Computed values

[HSE06] PdAg [P-6m2], (11-20) surface, film 7.0 angstroms in thickness: work function = 4.24 eV
[r2SCAN+rVV10] Fe2Co3Ge [P-3m1], (10-10) surface, film 10.3 angstroms in thickness: work function = 4.44 eV
[PBEsol] Ni2MnGa [I4/mmm], (100) surface, film 7.5 angstroms in thickness: work function = 4.55 eV
[HSE12] PdTeI [P42/mmc], (001) surface, 5.6 Å film: work function = 5.19 eV